Relaxed structures from a DFT study of interstitial C at the 30° Shockley partial in Ge (Fd-3m)

They can include metastable forms and reference structures, such as a clean host or a free molecule. Learned potentials proposed many of the starting structures, and made any amorphous part.

The defect in the perfect supercell (CGe576, charge -1, net moment 1 μB), relaxed in r2SCAN:
577
Lattice="20.8635 -19.6703 0 20.8635 19.6703 0 0 0 16.0607" pbc="T T T"
Ge 16.23 -13.945 -0.001
Ge 18.548 -13.122 -0.001
Ge 11.595 -10.66 -0.001
Ge 18.55 -10.663 -0.001
Ge 13.912 -9.841 -0.001
Ge 20.867 -9.838 -0.002
Ge 13.905 -7.382 -0.001
Ge 20.847 -7.379 0
Ge 9.273 -6.556 -0.001
Ge 16.221 -6.563 0
Ge 23.158 -6.553 0.004
Ge 9.272 -4.097 0
Ge 16.223 -4.105 0
Ge 23.166 -4.094 0.003
Ge 30.069 -3.983 0.049
Ge 4.637 -3.272 0
Ge 11.589 -3.278 0
Ge 18.539 -3.283 0
Ge 25.48 -3.266 0.006
Ge 4.64 -0.813 -0.001
Ge 11.591 -0.82 0
Ge 18.543 -0.824 0
Ge 25.488 -0.809 0.002
Ge 6.957 0.01 -0.001
Ge 13.912 -0.009 0.001
Ge 20.859 0 0
Ge 27.803 0.02 0.005
Ge 13.917 2.445 0.004
Ge 20.864 2.459 0
Ge 27.811 2.473 0.002
Ge 16.233 3.27 0.001
Ge 23.18 3.284 0.001
Ge 30.136 3.275 0
Ge 37.088 3.264 -0.002
Ge 16.239 5.727 0.001
Ge 23.185 5.742 0
Ge 30.139 5.733 0
Ge 11.631 6.486 0.032
Ge 18.554 6.554 0.001
Ge 25.502 6.564 0.001
Ge 32.458 6.551 -0.001
Ge 18.561 9.012 0.001
Ge 25.505 9.021 0.001
Ge 13.972 9.8 0.046
Ge 20.875 9.837 0.001
Ge 27.823 9.837 0
Ge 14 12.254 0.041
Ge 20.878 12.295 0.004
Ge 27.821 12.295 0
Ge 16.29 13.095 0.026
Ge 23.191 13.119 0.002
Ge 23.184 15.577 0
Ge 27.683 -7.324 0.078
Ge 29.927 -6.4 0.148
Ge 11.684 8.918 0.07
Ge 19.707 -16.395 2.006
Ge 19.713 -13.937 2.006
Ge 26.673 -13.92 2.002
Ge 15.071 -13.123 2.006
Ge 22.032 -13.112 2.004
Ge 15.071 -10.664 2.006
Ge 22.036 -10.654 2.003
Ge 28.986 -10.637 1.998
Ge 10.437 -9.838 2.007
Ge 17.388 -9.844 2.006
Ge 24.356 -9.828 1.999
Ge 10.431 -7.379 2.006
Ge 17.378 -7.386 2.006
Ge 24.27 -7.371 2.038
Ge 31.289 -7.369 1.966
Ge 12.746 -6.56 2.005
Ge 19.691 -6.562 2.009
Ge 33.619 -6.571 1.987
Ge 5.797 -4.094 2.007
Ge 12.746 -4.101 2.007
Ge 19.695 -4.103 2.008
Ge 26.624 -4.073 2.027
Ge 33.602 -4.113 2.002
Ge 8.114 -3.274 2.007
Ge 15.064 -3.285 2.007
Ge 22.009 -3.276 2.01
Ge 35.924 -3.295 2.002
Ge 1.161 -0.817 2.006
Ge 8.115 -0.815 2.007
Ge 15.068 -0.828 2.009
Ge 22.016 -0.818 2.009
Ge 28.948 -0.768 2.034
Ge 35.928 -0.835 2.004
Ge 3.479 0.007 2.006
Ge 10.432 0.005 2.007
Ge 17.384 -0.005 2.007
Ge 24.331 0.009 2.01
Ge 31.289 -0.014 2.003
Ge 38.246 -0.009 2.006
Ge 31.295 2.447 2.005
Ge 3.485 2.466 2.006
Ge 10.436 2.464 2.005
Ge 17.39 2.452 2.009
Ge 24.338 2.466 2.008
Ge 38.252 2.45 2.006
Ge 12.767 3.246 2.026
Ge 5.803 3.29 2.005
Ge 19.706 3.278 2.008
Ge 26.655 3.29 2.01
Ge 33.614 3.266 2.005
Ge 12.782 5.692 2.033
Ge 19.712 5.736 2.008
Ge 26.66 5.746 2.008
Ge 33.617 5.726 2.006
Ge 15.093 6.532 2.022
Ge 8.13 6.571 1.998
Ge 22.027 6.561 2.008
Ge 28.981 6.556 2.007
Ge 15.121 8.985 2.035
Ge 22.032 9.019 2.009
Ge 28.983 9.015 2.007
Ge 10.446 9.837 1.987
Ge 17.424 9.824 2.024
Ge 24.348 9.843 2.007
Ge 17.431 12.281 2.029
Ge 24.348 12.3 2.009
Ge 19.734 13.112 2.023
Ge 26.665 13.117 2.009
Ge 19.703 15.57 2.006
Ge 22.021 16.395 2.007
Ge 26.555 -6.528 2.069
Ge 28.927 -3.208 2.054
Ge 20.868 -17.212 4.015
Ge 23.186 -16.389 4.014
Ge 16.232 -13.941 4.014
Ge 23.191 -13.93 4.014
Ge 18.55 -13.12 4.014
Ge 25.509 -13.107 4.012
Ge 11.595 -10.661 4.015
Ge 18.55 -10.662 4.013
Ge 25.508 -10.647 4.013
Ge 13.912 -9.842 4.014
Ge 20.868 -9.838 4.012
Ge 27.826 -9.826 4.011
Ge 13.9 -7.383 4.012
Ge 20.829 -7.38 4.027
Ge 27.805 -7.366 4.014
Ge 9.277 -6.556 4.014
Ge 16.214 -6.567 4.01
Ge 23.133 -6.552 4.038
Ge 30.134 -6.558 3.994
Ge 9.272 -4.097 4.015
Ge 16.221 -4.11 4.013
Ge 23.161 -4.092 4.022
Ge 30.123 -4.094 4.013
Ge 37.086 -4.107 4.013
Ge 4.638 -3.273 4.015
Ge 11.589 -3.279 4.015
Ge 18.535 -3.284 4.013
Ge 25.474 -3.258 4.029
Ge 32.448 -3.288 4.013
Ge 4.639 -0.814 4.015
Ge 11.591 -0.82 4.015
Ge 18.542 -0.826 4.013
Ge 25.484 -0.801 4.024
Ge 32.449 -0.829 4.014
Ge 39.408 -0.825 4.014
Ge -0.001 -0.001 4.015
Ge 6.957 0.008 4.015
Ge 13.914 -0.018 4.023
Ge 20.856 0.002 4.013
Ge 27.797 0.036 4.036
Ge 34.77 -0.011 4.013
Ge 13.922 2.435 4.029
Ge 34.773 2.448 4.014
Ge 6.96 2.467 4.013
Ge 20.865 2.459 4.013
Ge 27.808 2.486 4.027
Ge 9.279 3.288 4.014
Ge 16.237 3.264 4.022
Ge 23.18 3.287 4.013
Ge 30.137 3.275 4.014
Ge 37.092 3.27 4.014
Ge 9.28 5.748 4.011
Ge 16.246 5.72 4.026
Ge 23.188 5.743 4.013
Ge 30.14 5.733 4.014
Ge 18.56 6.55 4.021
Ge 11.601 6.561 4.011
Ge 25.502 6.57 4.012
Ge 32.459 6.55 4.014
Ge 11.598 9.027 4.007
Ge 18.573 9.008 4.027
Ge 25.508 9.025 4.012
Ge 13.924 9.827 4.012
Ge 20.884 9.836 4.023
Ge 27.827 9.837 4.014
Ge 13.901 12.286 4.009
Ge 20.886 12.294 4.027
Ge 27.826 12.296 4.014
Ge 16.227 13.104 4.012
Ge 23.198 13.119 4.022
Ge 23.183 15.577 4.015
Ge 18.541 16.387 4.015
Ge 19.706 -16.395 6.023
Ge 19.71 -13.937 6.023
Ge 26.667 -13.925 6.023
Ge 15.071 -13.122 6.023
Ge 22.029 -13.114 6.023
Ge 15.071 -10.663 6.023
Ge 22.027 -10.655 6.022
Ge 28.985 -10.643 6.023
Ge 10.437 -9.838 6.023
Ge 17.389 -9.844 6.023
Ge 24.344 -9.831 6.022
Ge 10.432 -7.379 6.023
Ge 17.359 -7.386 6.022
Ge 24.329 -7.372 6.022
Ge 31.279 -7.368 6.026
Ge 12.747 -6.561 6.023
Ge 19.663 -6.56 6.022
Ge 26.651 -6.55 6.022
Ge 33.61 -6.568 6.025
Ge 5.798 -4.093 6.023
Ge 12.746 -4.103 6.023
Ge 19.687 -4.101 6.022
Ge 26.646 -4.09 6.023
Ge 33.606 -4.109 6.024
Ge 8.115 -3.273 6.023
Ge 15.067 -3.296 6.023
Ge 21.999 -3.27 6.022
Ge 28.968 -3.277 6.023
Ge 35.926 -3.289 6.023
Ge 1.16 -0.818 6.023
Ge 8.115 -0.814 6.023
Ge 15.074 -0.844 6.022
Ge 22.009 -0.813 6.022
Ge 28.968 -0.814 6.023
Ge 35.929 -0.829 6.023
Ge 3.478 0.004 6.023
Ge 10.434 0.005 6.022
Ge 17.388 -0.013 6.023
Ge 24.322 0.02 6.022
Ge 31.291 -0.006 6.023
Ge 38.247 -0.007 6.023
Ge 17.398 2.442 6.023
Ge 3.482 2.463 6.023
Ge 10.436 2.464 6.023
Ge 24.334 2.475 6.022
Ge 31.295 2.453 6.023
Ge 38.252 2.452 6.023
Ge 5.801 3.286 6.023
Ge 12.756 3.278 6.023
Ge 19.711 3.272 6.023
Ge 26.647 3.312 6.023
Ge 33.615 3.269 6.023
Ge 12.756 5.742 6.022
Ge 19.721 5.729 6.023
Ge 33.617 5.729 6.023
Ge 26.657 5.761 6.023
Ge 8.122 6.567 6.023
Ge 15.078 6.552 6.023
Ge 22.035 6.558 6.023
Ge 28.982 6.557 6.023
Ge 15.076 9.012 6.024
Ge 22.046 9.015 6.023
Ge 28.984 9.015 6.023
Ge 10.443 9.84 6.024
Ge 17.397 9.831 6.023
Ge 24.358 9.842 6.023
Ge 17.385 12.29 6.023
Ge 24.362 12.299 6.023
Ge 19.707 13.112 6.023
Ge 26.674 13.118 6.023
Ge 19.703 15.57 6.023
Ge 22.022 16.394 6.023
Ge 20.867 -17.212 8.031
Ge 23.186 -16.389 8.031
Ge 16.231 -13.941 8.031
Ge 23.19 -13.93 8.031
Ge 18.55 -13.12 8.032
Ge 25.509 -13.107 8.033
Ge 11.595 -10.661 8.031
Ge 18.55 -10.662 8.032
Ge 25.507 -10.647 8.032
Ge 13.912 -9.842 8.031
Ge 20.867 -9.838 8.032
Ge 27.826 -9.825 8.034
Ge 13.901 -7.383 8.033
Ge 20.827 -7.38 8.016
Ge 27.805 -7.365 8.031
Ge 9.277 -6.556 8.032
Ge 16.215 -6.567 8.035
Ge 23.13 -6.551 8.005
Ge 9.272 -4.097 8.031
Ge 16.221 -4.11 8.033
Ge 23.16 -4.092 8.022
Ge 30.123 -4.095 8.033
Ge 37.086 -4.107 8.033
Ge 4.637 -3.273 8.031
Ge 11.589 -3.279 8.03
Ge 18.535 -3.284 8.032
Ge 25.473 -3.257 8.016
Ge 32.447 -3.288 8.035
Ge 4.639 -0.814 8.031
Ge 11.591 -0.82 8.03
Ge 18.542 -0.827 8.032
Ge 25.484 -0.801 8.021
Ge 32.45 -0.829 8.032
Ge 39.407 -0.825 8.032
Ge -0.001 -0.001 8.031
Ge 6.957 0.008 8.031
Ge 13.914 -0.019 8.022
Ge 20.857 0.001 8.032
Ge 27.796 0.037 8.009
Ge 34.77 -0.011 8.033
Ge 13.922 2.434 8.016
Ge 34.773 2.448 8.032
Ge 6.96 2.467 8.032
Ge 20.865 2.458 8.032
Ge 27.808 2.486 8.019
Ge 9.279 3.287 8.031
Ge 16.237 3.264 8.024
Ge 23.18 3.287 8.033
Ge 30.137 3.275 8.032
Ge 37.092 3.27 8.031
Ge 9.28 5.747 8.034
Ge 16.246 5.72 8.02
Ge 23.188 5.743 8.033
Ge 30.14 5.733 8.032
Ge 18.56 6.55 8.024
Ge 11.601 6.561 8.034
Ge 25.503 6.57 8.034
Ge 32.459 6.55 8.031
Ge 11.597 9.027 8.043
Ge 18.573 9.008 8.019
Ge 25.509 9.025 8.034
Ge 13.923 9.827 8.036
Ge 20.884 9.836 8.024
Ge 27.827 9.837 8.032
Ge 13.899 12.286 8.043
Ge 20.887 12.294 8.019
Ge 27.826 12.296 8.032
Ge 16.226 13.104 8.034
Ge 23.198 13.119 8.024
Ge 23.183 15.577 8.031
Ge 18.541 16.387 8.032
Ge 30.136 -6.56 8.057
Ge 19.707 -16.396 10.04
Ge 19.712 -13.937 10.04
Ge 26.673 -13.92 10.043
Ge 15.071 -13.123 10.039
Ge 22.032 -13.113 10.041
Ge 15.071 -10.664 10.039
Ge 22.036 -10.655 10.042
Ge 28.986 -10.638 10.048
Ge 10.437 -9.838 10.039
Ge 17.388 -9.844 10.04
Ge 24.355 -9.828 10.046
Ge 10.432 -7.379 10.04
Ge 17.378 -7.386 10.039
Ge 24.266 -7.371 10.004
Ge 12.746 -6.56 10.04
Ge 19.691 -6.562 10.036
Ge 26.548 -6.527 9.97
Ge 5.797 -4.094 10.039
Ge 12.747 -4.101 10.038
Ge 19.695 -4.103 10.037
Ge 26.622 -4.072 10.017
Ge 33.603 -4.114 10.046
Ge 8.114 -3.274 10.038
Ge 15.065 -3.286 10.038
Ge 22.009 -3.276 10.035
Ge 35.924 -3.295 10.044
Ge 28.926 -3.206 9.99
Ge 1.16 -0.817 10.039
Ge 8.115 -0.815 10.039
Ge 15.068 -0.829 10.036
Ge 22.016 -0.819 10.037
Ge 28.948 -0.767 10.011
Ge 35.927 -0.835 10.042
Ge 3.479 0.006 10.039
Ge 10.433 0.005 10.038
Ge 17.385 -0.005 10.038
Ge 24.331 0.009 10.036
Ge 31.289 -0.014 10.043
Ge 38.246 -0.009 10.04
Ge 31.296 2.447 10.041
Ge 3.484 2.466 10.04
Ge 10.437 2.464 10.04
Ge 17.39 2.452 10.037
Ge 24.338 2.466 10.038
Ge 38.252 2.45 10.039
Ge 12.768 3.244 10.019
Ge 5.802 3.29 10.041
Ge 19.706 3.278 10.038
Ge 26.655 3.29 10.036
Ge 33.614 3.266 10.041
Ge 12.783 5.689 10.008
Ge 19.712 5.736 10.037
Ge 26.661 5.745 10.038
Ge 33.617 5.726 10.04
Ge 15.093 6.532 10.024
Ge 8.129 6.57 10.047
Ge 22.028 6.561 10.038
Ge 28.982 6.556 10.039
Ge 15.12 8.986 10.013
Ge 22.032 9.019 10.037
Ge 28.984 9.015 10.039
Ge 17.424 9.824 10.023
Ge 24.348 9.843 10.039
Ge 17.433 12.282 10.015
Ge 24.348 12.3 10.037
Ge 19.735 13.112 10.023
Ge 26.665 13.117 10.038
Ge 19.703 15.569 10.04
Ge 22.02 16.395 10.039
Ge 31.286 -7.369 10.09
Ge 33.618 -6.572 10.067
Ge 10.445 9.836 10.065
Ge 29.907 -6.393 11.89
Ge 20.871 -17.21 12.047
Ge 23.191 -16.381 12.048
Ge 16.23 -13.946 12.047
Ge 23.202 -13.922 12.049
Ge 18.548 -13.122 12.047
Ge 11.595 -10.66 12.046
Ge 18.55 -10.663 12.047
Ge 13.912 -9.841 12.046
Ge 20.867 -9.838 12.047
Ge 13.906 -7.382 12.046
Ge 20.848 -7.38 12.045
Ge 27.671 -7.325 11.962
Ge 9.273 -6.556 12.046
Ge 16.222 -6.563 12.046
Ge 23.158 -6.553 12.041
Ge 9.272 -4.097 12.046
Ge 16.223 -4.105 12.045
Ge 23.166 -4.095 12.042
Ge 30.066 -3.978 11.996
Ge 4.637 -3.272 12.046
Ge 11.589 -3.278 12.046
Ge 18.539 -3.283 12.045
Ge 25.479 -3.266 12.039
Ge 4.64 -0.813 12.046
Ge 11.591 -0.82 12.045
Ge 18.543 -0.824 12.045
Ge 25.488 -0.809 12.043
Ge 39.408 -0.827 12.048
Ge 0 0.002 12.048
Ge 6.957 0.009 12.047
Ge 13.912 -0.009 12.044
Ge 20.859 0 12.045
Ge 27.803 0.019 12.04
Ge 13.917 2.446 12.043
Ge 34.771 2.437 12.049
Ge 6.963 2.469 12.048
Ge 20.864 2.459 12.045
Ge 27.811 2.473 12.044
Ge 9.278 3.293 12.05
Ge 16.233 3.27 12.045
Ge 23.18 3.284 12.045
Ge 30.136 3.275 12.046
Ge 37.088 3.264 12.047
Ge 16.239 5.727 12.044
Ge 23.185 5.742 12.046
Ge 30.14 5.733 12.046
Ge 11.633 6.478 12.011
Ge 18.555 6.553 12.045
Ge 25.502 6.564 12.045
Ge 32.458 6.551 12.046
Ge 11.686 8.909 11.976
Ge 18.561 9.012 12.045
Ge 25.505 9.021 12.045
Ge 13.97 9.801 12.002
Ge 20.875 9.837 12.046
Ge 27.823 9.837 12.046
Ge 14.006 12.256 12.009
Ge 20.877 12.295 12.043
Ge 27.821 12.295 12.046
Ge 16.295 13.096 12.019
Ge 23.19 13.118 12.045
Ge 23.183 15.577 12.046
Ge 25.524 -13.091 12.055
Ge 25.544 -10.63 12.058
Ge 27.865 -9.773 12.061
Ge 37.086 -4.121 12.051
Ge 32.432 -3.322 12.062
Ge 32.445 -0.855 12.055
Ge 34.761 -0.026 12.051
Ge 9.288 5.753 12.059
Ge 18.537 16.387 12.05
C 32.166 -8.012 13.976
Ge 30.48 -7.236 14.043
Ge 10.837 9.829 14.048
Ge 19.696 -16.409 14.053
Ge 19.707 -13.946 14.053
Ge 26.734 -13.869 14.052
Ge 15.071 -13.122 14.053
Ge 22.026 -13.116 14.053
Ge 15.071 -10.663 14.053
Ge 22.032 -10.656 14.053
Ge 29.2 -10.414 14.053
Ge 10.435 -9.838 14.053
Ge 17.389 -9.842 14.053
Ge 24.35 -9.826 14.053
Ge 10.431 -7.378 14.053
Ge 17.378 -7.383 14.053
Ge 24.315 -7.367 14.053
Ge 33.663 -6.876 14.051
Ge 12.748 -6.56 14.053
Ge 19.691 -6.56 14.053
Ge 26.622 -6.538 14.053
Ge 33.508 -4.326 14.055
Ge 5.796 -4.094 14.053
Ge 12.747 -4.101 14.053
Ge 19.696 -4.101 14.053
Ge 26.627 -4.082 14.053
Ge 35.841 -3.394 14.053
Ge 8.113 -3.274 14.053
Ge 15.066 -3.285 14.053
Ge 22.012 -3.276 14.053
Ge 28.937 -3.242 14.054
Ge 35.894 -0.904 14.053
Ge 1.168 -0.81 14.053
Ge 8.115 -0.816 14.053
Ge 15.069 -0.828 14.053
Ge 22.016 -0.818 14.053
Ge 28.956 -0.794 14.054
Ge 3.488 0.02 14.053
Ge 10.433 0.004 14.053
Ge 17.386 -0.006 14.053
Ge 24.332 0.008 14.053
Ge 31.287 -0.01 14.054
Ge 38.218 -0.044 14.053
Ge 31.294 2.45 14.054
Ge 38.237 2.426 14.053
Ge 3.503 2.485 14.053
Ge 10.437 2.462 14.053
Ge 17.39 2.452 14.053
Ge 24.337 2.465 14.053
Ge 5.824 3.326 14.053
Ge 12.762 3.262 14.054
Ge 19.706 3.277 14.053
Ge 26.654 3.29 14.053
Ge 33.613 3.268 14.053
Ge 12.772 5.712 14.053
Ge 19.711 5.735 14.053
Ge 26.659 5.746 14.053
Ge 33.617 5.728 14.053
Ge 15.083 6.548 14.053
Ge 22.027 6.56 14.053
Ge 28.98 6.556 14.053
Ge 8.188 6.713 14.052
Ge 15.085 9.006 14.054
Ge 22.033 9.018 14.054
Ge 28.981 9.015 14.053
Ge 17.402 9.829 14.053
Ge 24.348 9.84 14.053
Ge 17.416 12.287 14.053
Ge 24.347 12.298 14.054
Ge 19.724 13.113 14.055
Ge 26.663 13.117 14.053
Ge 19.709 15.572 14.054
Ge 22.026 16.4 14.053
Ge 25.545 -10.629 16.048
Ge 27.866 -9.772 16.044
Ge 32.432 -3.321 16.047
Ge 9.287 5.755 16.045
Ge 20.871 -17.21 16.059
Ge 23.191 -16.381 16.058
Ge 23.203 -13.922 16.056
Ge 25.524 -13.091 16.051
Ge 37.084 -4.122 16.055
Ge 32.446 -0.854 16.052
Ge 39.408 -0.827 16.059
Ge -0.001 0.002 16.059
Ge 34.762 -0.026 16.055
Ge 34.771 2.438 16.057
Ge 6.964 2.47 16.058
Ge 9.278 3.295 16.056
Ge 18.537 16.386 16.057
